A sheet of MoSe2 (+0.5% biaxial strain in its plane) was studied in HSE06@PBE, where its valence band maximum below the vacuum level equals 5.43 eV. tetragonal NiPtFe6 (P4/mmm) was studied in PET-OMat-S (machine-learned potential) (remark: doubtful: it relaxed to a cell whose proportions differ from the given one's by over 8%), where its G_H equals 49.12 GPa, its VRH Young's modulus equals 131.5 GPa, its elastic stiffness constant C11 equals 187.8 GPa, its elastic stiffness constant C12 equals 86.13 GPa, its elastic stiffness constant C13 equals 128.8 GPa and its elastic stiffness constant C33 equals 158.6 GPa. A sheet of Sn4S2SeTe (on the lattice of Ge4S2SeTe) was studied in HSE06 (remark: doubtful), where its E_vac − E_CBM equals 3.09 eV. Within PBE, monoclinic NiCoFeMn (P2/m) (under biaxial strain of -2.25% in the (001) plane, other dimensions fixed) is found to have an average nearest-neighbor distance ⟨d_NN⟩ of 2.417 angstrom, a shortest Mn–neighbor distance in the first coordination shell of 2.417 angstrom and a longest Mn bond length in the first coordination shell of 2.489 angstrom.